We ran r2SCAN on SnO2 (P42/mnm, tetragonal) (rutile-type structure, shear on (010) along [001], other stresses relaxed) and found that its length of the most stretched Sn–O bond at 17.5% shear strain is 2.096 Å, its length of the most stretched Sn–O bond at 21% shear strain is 2.111 Å, its length of the most stretched Sn–O bond at 24.5% shear strain is 2.128 Å, its length of the most stretched Sn–O bond at 28% shear strain is 2.149 Å, its length of the most stretched Sn–O bond at 31.5% shear strain is 2.169 Å and its length of the most stretched Sn–O bond at 35% shear strain is 2.192 Å.